Task: estimate the Boltzmann equation in PET-MAD, on a structure that the potential relaxed and DFT didn't result for Ga2MgO4 (No. 227) (temperature: 300).
Answer: MLIP-BTE ⟨κ_lat⟩ at room temperature 20.77 W/m-K, largest principal value of the lattice thermal conductivity tensor at room temperature (machine learning interatomic potential, phonon BTE) 20.77 W/m-K, κL along the lowest-κ direction at room temperature (MLIP, BTE) 20.77 W/m-K, ratio of maximum to minimum directional lattice thermal conductivity at room temperature from the Boltzmann transport equation with a machine learning interatomic potential 1.00, average isotopically pure lattice thermal conductivity at room temperature (BTE, machine-learning potential) 21.06 W/m-K and average phonon linewidth-to-frequency ratio at room temperature from the Boltzmann transport equation with a machine-learned interatomic potential 1.47 %
In the lab, it shows a thermal conductivity of 16.26 W/(m K) (spinel, single crystal, 298 K).

Q: What does r²SCAN+rVV10 give for the (10-1) surface of As4S5 (P21/m)?
A: The γ_surf is 0.14 J/m^2.

Task: estimate the r²SCAN result for In8PtY2 (No. 123).
Answer: net magnetization 0.00 Bohr magnetons per atom

Q: What does r²SCAN+rVV10 give for the (101) surface of Cu2Mg2Hg3CdGa2Te10 (C2)?
A: The γ_surf is 0.39 J/m^2.

Task: estimate the HSE06 result for Al3Ga2Lu3O12 garnet.
Answer: calculated minimum direct energy gap 6.25 eV

Task: estimate the r²SCAN+rVV10 result for the (011) facet of MoI3 (No. 59).
Answer: valence band maximum below the vacuum level 5.84 eV

Task: estimate the phonons alone in PBEsol, with the spins held in order, at 300 K result for Fe3Pt (Fm-3m).
Answer: resistivity due to electron-phonon scattering at room temperature 3.67 μΩ·cm and phonon-limited electron mean free path at room temperature 48.2 nm

Q: What does r²SCAN+rVV10 give for CsCl-type LiHg (Pm-3m)?
A: The calculated E_gap is 0.00 eV.

Q: What does phonons at Γ and the response to a field (r²SCAN) give for ordered Sn0.5Ge0.5Se (No. 8) (temperature: 900, bands: hse06, carriers: holes, doping: 19)?
A: The εs (AMSET input) is 53.5 and the effective polar optical phonon energy ħω_po is 20 meV.

Task: estimate the HSE06+D3 result for VNa3OS3 (No. 160).
Answer: formation energy per atom -1.43 eV/atom

Q: What does r²SCAN give for TiCuON (No. 160)?
A: The net magnetization is 0.00 Bohr magnetons per atom.

Task: estimate the HSE06 result for Be2PoTe (No. 115) (temperature: 300).
Answer: HSE06 lattice thermal conductivity κ_lat in the c direction at room temperature from the phonon Boltzmann equation 37.53 W/m-K